Calculated properties

GGA-PBEsol predicts that MgPdAs in F-43m has a bulk modulus of 97 GPa.
r²SCAN predicts that ordered MoAlGe0.5Si0.5 in P4mm has a bulk modulus of 175 GPa.
r²SCAN gives Mo10Re3Al in P4/mmm a bulk modulus of 277 GPa.
r²SCAN gives Ca3Mg6Si5 in P63/m a bulk modulus of 56 GPa.